First-principles data

When hexagonal FMgNZn in P-6m2, hexagonal (-3% biaxial strain in the (0001) plane, other dimensions held) is calculated with PBEsol, the energy relative to the unstrained cell is 23.55 meV/atom and the mean in-plane stress, positive in tension is -11.10 GPa. When orthorhombic O5Ta2 in Pmmn, orthorhombic (+0.75% biaxial strain in the (001) plane) is calculated with PET-MAD-S 1.6 (machine-learned potential), the energy relative to the unstrained cell is 2.219 meV/atom and the mean in-plane stress, positive in tension is 3.363 GPa.